Simulation summary

With r2SCAN+SOC, we obtain for the (10-10) surface of CaBi (P63/mmc) (8.4 Å film) (remark: doubtful: it includes the strain energy of another functional's geometry) a specific surface energy of 0.54 J/m2.
Calculations on a V3W2Mo3(100) slab (No. 71) (6.1 Å thick) with PET-OMat-S (machine-learned potential) yield a specific surface energy of 3.20 J/m2.
Calculations on a La2AuCu(100) slab (No. 31) (9.3 Å thick) with SevenNet-l3i5 (machine-learned potential) yield a specific surface energy of 0.53 J/m2.
Calculations on a Sc4HfAl2(0001) slab (No. 166) (14.5 Å thick) with HSE06 (remark: doubtful: it includes the strain energy of another functional's geometry) yield a specific surface energy of 1.30 J/m2.